Computed values

When the (10-10) facet of indium aluminum oxide InAlO3 (space group P63/mmc) (5.6 Å slab) is calculated with DFT (LDA) (remark: doubtful: it includes the strain energy of another functional's geometry), the surface energy is 1.1 J/m2.

Experiment gives MgO (Fm-3m) a mean surface energy of 1 J/m² (298 K). We ran rigid-ion Morse (force field) on the (11-20) facet of B4 MgO (9.9 Å slab) and found that its surface energy is 1.3 J/m2.

We ran DFT-PBE on the (001) surface of KF (space group Fm-3m) (13.5 Å film) and found that its surface energy is 0.2 J/m2.

We ran DFT (LDA) on the (0 0 1) facet of Li-Ag compound LiAg2 (space group P2/m) (20.2 Å slab) and found that its surface energy is 1.0 J/m2.

We ran DFT-PBEsol on the (0 1 0) facet of tungsten ruthenium oxide WRuO4 (space group Cmmm) (10.2 Å slab) and found that its surface energy is 1.2 J/m2.

When the (1 0 0) facet of Ag2NaS4Sb (space group I-42m) (6.1 Å slab) is calculated with DFT (LDA), the surface energy is 0.4 J/m2.

We ran rigid-ion Morse (force field) on the (11-20) facet of magnesium zinc oxide MgZnO2 (space group R-3m) (6.1 Å slab) and found that its surface energy is 2.0 J/m2.

We ran PET-OMat-S (machine-learned potential) on the (1 0 0) facet of tantalum boride Ta3B2 (space group P4/mbm) (12.4 Å slab) and found that its surface energy is 3.1 J/m2.